Calculated properties

Calculations on the aqueous cleavage of the Nb-N bond of NbO(OH)2-NHNbO(OH)2 (a cluster model of the oxidised surface of a nitride of Nb) by H2O2 (keeping its O-O bond) (3 further explicit waters, etchant at 1 mol/L, a path on which the metal first binds the new group) with ωB97M-V/SMD//B3LYP-D4 (remark: this method missed its lab check; no saddle was found, so a constrained structure stands in for it; includes the metal's uptake of water; the metal may hold too few waters; forms with a further bridge, which can be much lower, were left out) yield an electronic energy of TS3 (Nb-N bond cleavage) relative to the separated reactants of -109.3 kJ/mol. With r2SCAN, we obtain for H-doped InGaZnO₄ (R3m, 6.25% of O sites substituted, 3.1×10²¹ cm⁻³) (crystal with Ga and Zn in separate layers, periodic array of neutral dopants, site beside 1 Ga and 3 Zn, at the undoped r2SCAN lattice, no spin-orbit coupling) (remark: not checked against measurements) a computed mean energy of the in-gap dopant band (VBM = 0) of 0.06 eV, a computed lower edge of the in-gap impurity band relative to the VBM of -0.03 eV, a computed E_top − E_VBM for the impurity band in the gap of 0.16 eV, an occupancy of the in-gap impurity band of 100 %, a proportion of the impurity-induced gap states residing on hydrogen of 6 % and a contribution of the atoms neighboring H to the in-gap impurity band of 20 %. With r2SCAN, we obtain for a free-standing 1.8 nm thick (112) film of tetragonal TaAs (space group I4₁md) (asymmetric slab of 16 atomic layers, Ta-terminated top surface, T = 300 K, transport along [11̄0]) (remark: not checked against measurements; magnetic here, unlike the bulk, perhaps spuriously; functionals differ widely on its moments; very sensitive to the Fermi level) a conductance per unit width in the ballistic limit of 1.58 G₀/nm, a ballistic electrical conductance divided by cross-section area of 0.0679 ×10¹⁵ S/m², a per-area ballistic conductance ratio (G/A)/(G/A)_bulk of 1.55, a CRTA conductivity divided by the bulk value at identical τ of 0.465 and a G↑/(G↑ + G↓) in the ballistic limit (↑ = majority spin) of 58 %. With r2SCAN+rVV10 on rev-vdW-DF2 geometries, we obtain for single W atom on freestanding pristine monolayer 1H-NbS₂ (remark: not checked against measurements; noisy, as this method makes the sheet falsely magnetic) an activation energy for penetration of the sheet from the site where it lands of 2.62 eV. Calculations on As on Se's site at the coherent twin boundary on (111) in cubic ZnSe (space group F4̄3m) (rotation-type twin, total supercell charge -1) with r2SCAN yield a Bader charge on As at the site closest to the fault plane of -0.81 e, a d_min(As–X) at the site nearest the fault plane, X = any neighboring atom of 2.357 Å, a Bader charge of As far from the fault of -0.81 e and a distance between As and its closest neighboring atom, far from the fault of 2.356 Å. Calculations on polar orthorhombic HfO₂ (space group 29) with cation-site Tm at 12.5% and compensating O vacancies on 3.12% of the O sublattice (at zero stress, single quasirandom Hf₂₈Tm₄O₆₂ supercell without domain walls, tensor axes: 1 long axis, 3 along P (P = 0 in fluorite)) with LDA (remark: not checked against measurements) yield a d33 of -1.7 pm/V, a d31 of 3.5 pm/V, a d32 of -3.2 pm/V, a d15 of 5.4 pm/V, a d24 of 10.8 pm/V and a d33,f (clamped film, along c) of -1.73 pm/V. With r2SCAN+rVV10, we obtain for wurtzite Al0.75Sc0.25N with Zr on 6.25% of the cation sites and compensating vacancies on 2.08% of the cation sites ((0001) film at -3% biaxial strain, one quasi-random Al32Sc12Zr3N48 cell, single domain) (remark: not checked against measurements) a piezoelectric stress coefficient e33 of 1.86 C/m2, a piezoelectric stress coefficient e31 of -0.77 C/m2, a piezoelectric stress coefficient e15 of -0.46 C/m2 and an effective piezoelectric stress coefficient e31,f of a clamped film of -1.70 C/m2. With optB88-vdW on rev-vdW-DF2 geometries, we obtain for an ordered monolayer of the phosphonic acid C18H39O3P (R-PO(OH)2 → RPO3H* + ½ H2, R = octadecyl) on bare Cu(100) (5.26 molecules per nm², 2 per cell) (remark: this kind of calculation missed its lab check; such changes were mostly too negative; noisy by about 0.05 eV; a proton has passed between the heads, so the equation gives their average form) a work function change upon coating of -0.85 eV.